Computed values

compound, space group, theory, result
FeNiSmCaO6, "P-1, #2", r2SCAN+U, density 6.13 g/cc; energy above the convex hull of competing phases 5 meV per atom; total DOS at the Fermi energy 0.12 per eV per atom
Lu2Co15Ru2, R-3m, DFT-PBEsol, average volume per atom 12.2 A^3/atom